[HSE] 4H-SiC, Re at the Si position, 4H polytype, charge +2, spin 1/2, on the quasi-cubic site of Si, about C1 symmetry, nucleus: C with 3 Si at 1.92 to 1.96 Å and 1 Re at 1.95 Å, 1.95 Å from the atom with the most spin: isotropic ¹³C hyperfine coupling a = -15.6 MHz, axial ¹³C hyperfine coupling b (A∥ = a + 2b) = 3.60 MHz, net spin on the atom (in its Voronoi cell) = 0.025 electrons, net s spin on the atom (in its PAW sphere) = -0.002 electrons, net p spin on the atom (in its PAW sphere) = -0.002 electrons
[DD-PBE0 on HSE06 geometries] C (Fd-3m), Nb on C's site, charge 0, spin 1/2, about D2d symmetry, nucleus: C with 4 C at 1.50 to 1.56 Å, 2.57 Å from the atom with the most spin, mean of 4 alike: isotropic ¹³C hyperfine coupling a = -0.96 MHz, axial ¹³C hyperfine coupling b (A∥ = a + 2b) = 0.76 MHz, net spin on the atom (in its Voronoi cell) = 0.005 electrons